Calculated properties

DFT (PBE) run on Co4HfNbSi4 in Cmmm, +1.6% biaxial strain in the (010) plane finished: cell volume per atom = 13.4 Å³/atom
PET-OMat-S (machine-learned potential) run on Cr3N2Ti in Imm2 (remark: doubtful: it relaxed to a cell whose proportions differ from the given one's by over 8%) finished: E_form = -0.59 eV per atom
WC run on CCrNTi in R3m, +1% biaxial strain in the (0001) plane (remark: not the ground state) finished: total magnetic moment per atom = 0.44 μB per atom
DFT (PBEsol) run on HgZnTe2 in P3m1, +0.5% uniaxial strain along [0001] finished: energy difference ΔE with respect to the unstrained lattice = 0.127 meV atom⁻¹, uniaxial stress (tension positive) = 0.343 GPa